Computed values

Formula & Symmetry & System & Functional & Mean atomic volume [Å3/atom] \\
\hline
Lu2Tl3 & Fdd2 & - & r²SCAN & 26 \\
monoclinic Ra₄Pa₂O₉ & No. 14 & non-spin-polarized & r²SCAN & 19 \\